NaMo3Se3 (P63/m): calculated and measured properties

Lattice constant c. Calculations give 4.509 Å with GGA-PBE, 4.487 Å with r²SCAN and 4.463 Å with GGA-PBEsol. Measurements give 4.479 Å and 4.485 Å (Tl2Mo6Se6 type, single crystal, X-ray diffraction).

Lattice constant a. Calculations give 8.779 Å with r²SCAN, 8.83 Å with GGA-PBE and 8.598 Å with GGA-PBEsol. Experiment gives 8.655 Å (Tl2Mo6Se6 type, single crystal, X-ray diffraction).